First-principles data

crystal	symmetry	method	calculated E_g^dir [eV]
ThLa₂O₄Te	P4/nmm	r2SCAN	2.48
YTeCl	P2₁/m	HSE06	2.49